formula & symmetry & system & method & result \\
\hline
SrAuZn3 & #107 & neutral B interstitial (B_i), cell size N_atoms = 25 & r2SCAN+SOC & density of states within about 0.4 eV of the Fermi energy 0.420 states/eV per atom \\
Ni6GaAl5 & #65 & neutral missing Al atom (v_Al) (site 2 of 3), cell size N_atoms = 36 & optPBE-vdW & density of states within about 0.4 eV of the Fermi energy 0.491 states/eV per atom \\
La2Ni4AgGe3 & #21 & As-for-Ge substitution (As_Ge) (4-fold site), 1 of 9 replaced & v2-sregTM & density of states within about 0.4 eV of the Fermi energy 0.687 states/eV per atom \\
Pt4Ni3Al2 & C2/m & Au substituting for Pt (next to 4 Al, 4 Ni and 4 Pt), 1 in 16 & mBEEF & density of states within about 0.4 eV of the Fermi energy 0.944 states/eV per atom \\
V4PdS8 & #119 & neutral O interstitial (O_i), cell size N_atoms = 26 & DFT-HSE06 & density of states within about 0.4 eV of the Fermi energy 0.174 states/eV per atom; spin polarization near the Fermi level 52.82 %; total spin magnetic moment of the cell 8.272 μ_B; highest spin moment of any atom 1.582 μ_B \\
Hf2V3Rh & #166 & neutral missing vanadium atom (Va_V), cell size N_atoms = 24 & DFT-PBEsol & density of states within about 0.4 eV of the Fermi energy 1.067 states/eV per atom \\
CuCo2Sn2 & #51 & - & TM & density of states within about 0.4 eV of the Fermi energy 0.604 states/eV per atom; spin polarization near the Fermi level -9.70 %; highest spin moment of any atom 0.547 μ_B \\
La3Rh2PtSn3 & P31m & - & WC & density of states within about 0.4 eV of the Fermi energy 0.533 states/eV per atom \\